First-principles data

According to transition-state theory on r2SCAN+rVV10, the etch step (*N)2(*NH)SiF + HCOOH(g) → (*N)2SiF(OCHO)···*NH2 (HCOOH adding across the Si-N back bond (to *NH)) on Si₃N₄(0001) (β phase) covered by NH₂ at 6.0 per nm² and NH at 6.0 per nm² (1.50 nm² supercell) (remark: this method missed its lab check on barriers; a lower path may exist) has a log10 of the reaction rate per free site (s⁻¹) from the gas at 1 Torr and 250 °C of -3.7, a log10 of the reaction rate per free site (s⁻¹) from the gas at 1 Torr and 600 °C of -2.0, a log10 of the rate constant (s⁻¹) from the adsorbed state at 25 °C of -6.6, a log10 of the rate constant (s⁻¹) from the adsorbed state at 250 °C of 1.2 and a log10 of the rate constant (s⁻¹) from the adsorbed state at 600 °C of 5.3.